Task: estimate the r2SCAN result for TaV$_3$Mn$_4$ [Pmmm].
Answer: states at Fermi level with spin-orbit coupling 0.56 per eV per atom and cohesive energy with spin-orbit coupling 4.44 eV/atom

Task: estimate the r2SCAN result for L12-ordered Mn$_3$Ir.
Answer: field gradient Vzz (Mn) 3.32 ×10²¹ V/m², field gradient's asymmetry (Mn) 0.04, quadrupole coupling size (Mn) 26.5 MHz and highest NQR line (Mn) 7.94 MHz

Task: estimate the r2SCAN result for hexagonal yttrium(III) hydride [P6$_3$cm].
Answer: electron density of states mass 0.47 m_e, effective density of conduction states at 300 K 8.1e+18 per cm³, distance to the next conduction band 1.22 eV, hole mass 0.36 m_e, hole density of states mass 0.36 m_e and effective density of valence states at 300 K 5.5e+18 per cm³

Q: What does r2SCAN give for Hf4Ni2Al5 [P2/m]?
A: The resistivity times mean free path along worst axis is 29.8 ×10⁻¹⁶ Ω m².